First-principles data

Q: What does DFT (r2SCAN) give for an O atom (bonded to 2 Ga and 2 Zn; 3.02 Å from the defect) at interstitial H (charge +1; as a hydroxyl; nearest metals Ga at 2.4 Å, Zn at 2.4 Å, Ga at 2.9 Å, Zn at 3.0 Å and In at 3.3 Å) in amorphous oxide with a metal composition of In:Ga:Zn = 2:1:2 (remark: such values missed their lab check; a learned potential made the glass)?
A: The NQCC C_Q for ¹⁷O is -3.68 MHz and the EFG asymmetry parameter η is 0.52.

Q: What does optB88-vdW//rev-vdW-DF2 give for AlH(CH3)2 adsorbed on Al-terminated Al3Ti(110) precovered with 8.6 CH3 per nm² (1.4 nm² cell) (remark: the same calculation in rev-vdW-DF2 missed its lab check on clean surfaces; an adsorbed state may be short-lived; the layer has a lower arrangement that the search missed; the layer is metastable; it binds differently on the clean surface)?
A: The shift in adsorption energy vs. the clean surface (positive if weaker) is 0.81 eV.

Task: estimate the r²SCAN with semicore states result for a Zn atom (bonded to 5 O at 2.04 to 2.12 Å) in amorphous Ga-Zn oxide (Ga:Zn = 1:5) (defect-free, quenched sample 5) (remark: such values missed their lab check; a learned potential made the glass).
Answer: nuclear quadrupole coupling constant C_Q of ⁶⁷Zn 12.7 MHz

Q: What does PBE0-D3(BJ)//ωB97X-D3(BJ) give for the gas-phase reaction Ru(C2H5)Cp(CO)2 + Si(O)(OSiH3)2 → Ru(OSi(OSiH3)2(CH2CH3))Cp(CO)2 (second reactant: a molecular model of a silanone, which is an Si=O; surface modeled: silica) (remark: not checked against measurements)?
A: The TS enthalpy at 298 K relative to separated reactants (singlet pathway, step 1 of 2) is -4.7 kJ/mol.